First-principles data

At the PBE+D3(BJ) level, 3R-MoSSe [R3m] shows a hole mass (harmonic mean over directions) of 0.764 m_e.
At the PBE level, In2AlGaO6 [Cm] (remark: doubtful) shows a hole mass (harmonic mean over directions) of 3.572 m_e.
At the r2SCAN level, ordered LiTa0.5Nb0.5O3 [I4mm, #107] (remark: doubtful) shows a hole mass (harmonic mean over directions) of 1.622 m_e.
According to PBE, SnSiO4 [P21] (remark: doubtful) has a hole mass (harmonic mean over directions) of 5.491 m_e.
According to optB86b-vdW, a two-dimensional structure of rucklidgeite (Bi2PbTe4) [R-3m, #166] (2 ML) has a hole mass (harmonic mean over directions) of 0.681 m_e.
According to PBEsol, ordered Sn0.25Si0.25Ge0.5O2 [Pmmm, #47] has a hole mass (harmonic mean over directions) of 1.448 m_e, a highest zone-centre vibration of the computed cell of 882.3 cm⁻¹ and an energy of mixing from SnSi3O8 and SnGe3O8 in the Pmmm structure of 32.20 meV/atom.
At the r2SCAN level, ordered ScTa0.5Nb0.5O4 [C222, #21] (remark: doubtful) shows a hole mass (harmonic mean over directions) of 1.937 m_e.
At the LDA level, a two-dimensional structure of WSSe [R3m, #160] (3 ML) shows a hole mass (harmonic mean over directions) of 0.827 m_e.
At the PBE+D3(BJ) level, BiSb3S4Br4 [Pm, #6] shows a hole mass (harmonic mean over directions) of 0.781 m_e and an energy of mixing from SbSBr and BiSBr in the Pnma structure of 1.079 meV/atom.
At the LAK level, a two-dimensional structure of B2CSe [R3m, #160] (2 ML) shows a hole mass (harmonic mean over directions) of 0.243 m_e.
According to PBE, Au3AgCs4O4 [Fmm2, #42] (remark: doubtful) has a hole mass (harmonic mean over directions) of 3.986 m_e.
At the r2SCAN level, Hf2PbSrSi6O18 [P312, #149] shows a hole mass (harmonic mean over directions) of 1.940 m_e and an energy of mixing from PbHfSi3O9 and SrHfSi3O9 in the P-6c2 structure of -0.108 meV/atom.
At the rSCAN level, W2SnHfO10 [Pm, #6] shows a hole mass (harmonic mean over directions) of 2.103 m_e.
At the PBE level, CuNaCl2 [P3m1, #156] (remark: doubtful) shows a hole mass (harmonic mean over directions) of 1.385 m_e.
According to PBE, Ga3Li2NaS3Se3 [P31m, #157] (remark: doubtful) has a hole mass (harmonic mean over directions) of 0.504 m_e.
At the PBEsol level, As2PN5 [Cm, #8] shows a hole mass (harmonic mean over directions) of 1.466 m_e, a shear modulus (Hill average) of 80.28 GPa, a Young's modulus (Hill average) of 191.9 GPa, a highest zone-centre vibration of the computed cell of 1012 cm⁻¹, an energy of mixing from P3N5 and As3N5 in the Imm2 structure of 74.02 meV/atom and a Poisson's ratio (Hill average) of 0.195.
According to PW91, Hf2ZrSr3O9 [Cmmm, #65] (remark: doubtful) has a hole mass (harmonic mean over directions) of 1.266 m_e.
According to PBE+D3(BJ), Mo3S4SeTe [Cm, #8] has a hole mass (harmonic mean over directions) of 0.902 m_e.
According to r2SCAN, SnTiSrBaO6 [F-43m, #216] (remark: doubtful) has a hole mass (harmonic mean over directions) of 1.137 m_e.
At the PBE level, TiZrHfGeO8 [I-4, #82] shows a hole mass (harmonic mean over directions) of 2.163 m_e.
According to rev-vdW-DF2, MoO3-II [P21/m] (remark: doubtful) has a hole mass (harmonic mean over directions) of 1.743 m_e.
According to r2SCAN, M'-type lutetium orthotantalate has a hole mass (harmonic mean over directions) of 2.004 m_e.
At the PW91 level, ordered Cs0.5K0.5Ag2Cl2I0.5Br0.5 [Pm, #6] (remark: doubtful) shows a hole mass (harmonic mean over directions) of 2.292 m_e.
At the PBEsol level, ZnRbBr3 [P63/mmc, #194] (remark: doubtful) shows a hole mass (harmonic mean over directions) of 0.957 m_e.